Calculations on Sr4Pd2Bi5 [P2/m, #10] with r2SCAN+rVV10 yield a Pd 4d orbital occupancy per atom of 9.6, an occupied Pd 4d band center relative to the Fermi level of -2.69 eV, a Bi 6s orbital occupancy per atom of 1.8, an occupied Bi 6s band center relative to the Fermi level of -10.81 eV, a Bi 6p orbital occupancy per atom of 3.9 and an occupied Bi 6p band center relative to the Fermi level of -2.33 eV.
With DFT-r2SCAN, we obtain for EuBi2O4I [P4/mmm, #123] a spacing between the uppermost valence band and the next one of like spin of 0.04 eV.
Calculations on CaNiAs [I41md, #109] with DFT-r2SCAN yield an average volume per atom of 19.0 A^3/atom.
With r2SCAN+rVV10 shifted to the HSE06 gap, we obtain for Ba5Sb2OSe [P4/mmm, #123] a calculated absorption onset relative to the band gap of 0.04 eV, a direct-transition absorption onset at α = 10 × 10⁴ cm⁻¹ of 1.96 eV, an α_direct at λ = 589 nm of 13 per μm and an ideal solar cell efficiency η (thickness L = 0.5 μm, direct absorption) of 31.0 %.